Computed values

tetragonal CrB by r2SCAN => shear modulus 244 GPa, Young's modulus 562 GPa
trigonal hafnium aluminum carbide (Hf3AlC2) [P-3m1, no. 164] by LDA => bulk modulus 181 GPa
orthorhombic Ta-Ni compound TaNi [Cmcm, no. 63] by r2SCAN => energy of formation -0.18 eV/atom
tetragonal Fe-Co-Al compound FeCo5Al4 [P4/mmm, no. 123] by r2SCAN => volume 11.4 Å³/atom
tetragonal tungsten technetium zinc silicide (W7Tc5Zn2Si22) [P4/mmm, no. 123] by r2SCAN => net moment 0.00 μB/atom
orthorhombic rhenium technetium carbide (Re3TcC2) [Pmn21, no. 31] by r2SCAN => bulk modulus 410 GPa
(113)-oriented tetragonal Mn-Rh-Bi compound Mn2Rh3Bi surface [P4/nmm, no. 129] by r2SCAN => surface energy 1.34 J/m2
orthorhombic palladium copper boride (Pd2CuB) [Pnma, no. 62] by r2SCAN => volume 11.9 Å³/atom
monoclinic LaBi5Sb2S12 [P21/m, no. 11] by r2SCAN+rVV10 => bulk modulus 37 GPa
orpiment (As2S3), against: CdTe by G0W0 from r2SCAN => calculated band gap by G0W0 2.67 eV; vs measured: band gap 2.5 eV (monoclinic)
orthorhombic Ba2Zr3Ir7Pt2Al5 [Amm2, no. 38] by r2SCAN => volume 18.3 Å³/atom
cubic Mn-Co-Ga compound MnCo3Ga4 [Im-3m, no. 229] by OFR2 (remark: the magnetic order is undecided) => net moment 0.07 μB/atom
trigonal Sc2ON2H2 [P-3m1, no. 164] by vdW-DF-cx => net moment 0.00 μB/atom
(10-10)-oriented hexagonal Pd-Sn compound Pd2Sn3 surface [P63/mmc, no. 194] by r2SCAN => work function 4.49 eV
tetragonal molybdenum thallium boride (Mo6TlB6) [P-4m2, no. 115] by r2SCAN => volume 11.6 Å³/atom
CuBe4AlO6 [R-3m], (01-15) surface by r2SCAN+U (remark: may be polar) => surface energy 1.68 J/m2
orthorhombic Cd3AsTe2 [Cmc21, no. 36] by r2SCAN+rVV10 => energy of formation -0.26 eV/atom
monoclinic lithium copper platinum oxide (LiCu5Pt6O12) [P2/m, no. 10] by r2SCAN => volume 11.8 Å³/atom
Na3ScCl6 [P1] by r2SCAN+rVV10 => volume 24.5 Å³/atom
LiCu4Mg9BeAl5Te20 [I-4] by HSE06 => calculated band gap 2.70 eV
(111)-oriented cubic La-Ir-In compound La12IrIn4 surface [Im-3m, no. 229] by r2SCAN => surface energy 0.76 J/m2
orthorhombic lithium protactinium iodide (Li2PaI6) [Pnma, no. 62] by r2SCAN+rVV10 (remark: the magnetic order is undecided) => net moment 0.11 μB/atom
hexagonal La-Ag compound LaAg35 [P-6m2, no. 187] by LDA => bulk modulus 130 GPa
Au4AlS4 [I-42m] by r2SCAN => density 7.55 g/cm³, energy above competing phases 95 meV/atom, cohesive energy 3.58 eV/atom, states at Fermi level 0.36 per eV per atom